MoS7SeW3 in P3m1, substitutional Sb on the Se site (Sb_Se), 1 out of 4 by DFT-LDA (remark: doubtful: the moment doesn't fit the electron count, so bands are partly filled on this k-mesh) -> net spin moment of the cell 0.568 μB, largest spin moment on one atom 0.061 μB
tetragonal zircon BiVO4 in I41/amd, neutral V vacancy, 36-atom cell by DFT (PBE) -> net spin moment of the cell 1 μB, largest spin moment on one atom 0.247 μB
Ge3Pt4SiTi4 in Amm2, substitutional Sc on the Ti site (Sc_Ti) (site 2 of 3), 1 out of 8 by PW91 (remark: doubtful) -> net spin moment of the cell 0.276 μB, largest spin moment on one atom 0.038 μB
rutile titanium dioxide in P42/mnm, neutral vacancy on the Ti sublattice (V_Ti), 24-atom supercell by DFT (PBEsol) (remark: doubtful: the moment doesn't fit the electron count, so bands are partly filled on this k-mesh) -> net spin moment of the cell 1.505 μB, largest spin moment on one atom 0.277 μB
MnSbSe2I in C2/m, Sn substituting for Sb, 16.7% Sn by r2SCAN meta-GGA -> net spin moment of the cell 29 μB, largest spin moment on one atom 4.415 μB
Mg3S6SeZn4 in P1, neutral vacancy on the Mg sublattice (V_Mg) (site 1 of 3), 28-atom supercell by DFT (PBEsol) (remark: doubtful: the moment doesn't fit the electron count, so bands are partly filled on this k-mesh) -> net spin moment of the cell 1.1 μB, largest spin moment on one atom 0.183 μB
beta-tin nitride, neutral interstitial Li atom (Li_i), 28-atom supercell by HSE06 hybrid DFT (remark: doubtful) -> net spin moment of the cell 0.000 μB, largest spin moment on one atom 0.000 μB
AlAsGa3P3 in P3m1, neutral vacancy on the Al sublattice (V_Al), 32-atom supercell by r2SCAN meta-GGA (remark: doubtful: the moment doesn't fit the electron count, so bands are partly filled on this k-mesh) -> net spin moment of the cell 1.556 μB, largest spin moment on one atom 0.199 μB
MgZn5O6 in P3m1, Cu substituting for Zn (site 1 of 5), 1 in 15 by DFT (PBE) -> net spin moment of the cell 0.999 μB, largest spin moment on one atom 0.562 μB
TlBiS2 (thallium bismuth sulfide) in R-3m, substitutional P on the S site (P_S), doped with 12.5% phosphorus and biaxially strained by +1.5% in the (0001) plane by DFT-LDA (remark: doubtful: it relaxed to a cell whose proportions differ from the given one's by over 8%) -> net spin moment of the cell 0.000 μB, largest spin moment on one atom 0.000 μB
NiAs-type manganese selenide, substitutional Ag on the Mn site (Ag_Mn), 1 out of 18 by DFT (PBE) (remark: doubtful: the moment doesn't fit the electron count, so bands are partly filled on this k-mesh) -> net spin moment of the cell 4.754 μB, largest spin moment on one atom 4.092 μB
SrWO4 (strontium tungstate) in I41/amd, substitutional vanadium on the W site, 25% V doping by PBEsol+U -> net spin moment of the cell 1 μB, largest spin moment on one atom 0.258 μB
rocksalt cesium chloride in Fm-3m, neutral interstitial H atom (H_i), 32-atom supercell by DFT (PBEsol) -> net spin moment of the cell 1 μB, largest spin moment on one atom 0.234 μB
GeSi5N8 in Pm, neutral N vacancy (site 3 of 8), 28-atom cell by DFT-LDA (remark: doubtful) -> net spin moment of the cell 0.499 μB, largest spin moment on one atom 0.166 μB
Mg3O5Zn2 in R-3m, neutral vacancy on the Mg sublattice (V_Mg) (site 2 of 2), 40-atom supercell by DFT-LDA -> net spin moment of the cell 1.971 μB, largest spin moment on one atom 0.246 μB
As2In3P in I-4m2, substitutional Pb on the In site (Pb_In) (next to 4 As), doped with 16.7% lead and biaxially strained by -1.5% in the (001) plane by r2SCAN meta-GGA (remark: doubtful) -> net spin moment of the cell 0.376 μB, largest spin moment on one atom 0.037 μB